1. PbSnTe2 (No. 160), uniaxial [1-100] strain of +2.4%: HSE06 lowest optical phonon at the zone centre (negative if imaginary) 39.36 cm⁻¹
2. FeCo4Ga3 (P4/mmm): PBEsol formation energy -0.26 eV per atom
3. RbAlPH (No. 186): PET-OMAD-S (machine-learned potential) lowest optical phonon at the zone centre (negative if imaginary) 61.91 cm⁻¹
4. K2SO3 (No. 164): r2SCAN volume 17.7 Å³ per atom
5. MgYCu2 (P4/mmm): LDA density of states within about 0.2 eV of the Fermi level 0.529 states/eV per atom, mean Fermi velocity 5.726 10⁵ m/s
6. Pb2MgSnS4 (P2/m), on the lattice of Pb2MgSnSe4: PBEsol (remark: without LO-TO splitting) highest zone-center phonon frequency 216 cm⁻¹
7. CuSeO3 (No. 2), external pressure of 2 GPa: r²SCAN+D3(BJ) (remark: not the ground state) longest distance from O to its first shell of neighbours 1.977 Å, change in volume -6.587 %
8. SrAu2Zn (No. 166): optPBE-vdW elastic constant C13 37.10 GPa, elastic constant C33 62.17 GPa, elastic constant C44 22.31 GPa, Drude plasma energy (mean over directions) 5.747 eV, Drude plasma energy (in the basal plane) 6.607 eV, Drude plasma energy (along c) 3.433 eV